Simulation summary

When NiAs-type PtBi (space group P63/mmc) is calculated with PBEsol (remark: doubtful), the density of states within about 0.2 eV of the Fermi energy is 0.476 states/eV per atom.
We ran SevenNet-l3i5+D3(BJ) (machine-learned potential) on Ca2HfSnO6 (space group P21/c, no. 14) and found that its Hill-averaged shear modulus GH is 84.77 GPa, its modulus of elasticity (Hill average) is 216.4 GPa, its maximum zone-centre vibrational frequency of the computational cell is 748.6 cm^-1, its mixing energy relative to CaSnO3 and CaHfO3 in the Pnma structure is -7.380 meV per atom, its Hill-averaged Poisson ratio is 0.276 and its aggregate compressional wave velocity VP is 6.643 km/s.